DFT results

SrFeBP2O8(OH)2 (C2/c); r2SCAN+U and HSE06; static dielectric constant κ: 7.9
Y(SeO3)F (P21/m); r2SCAN; static dielectric constant κ: 7.7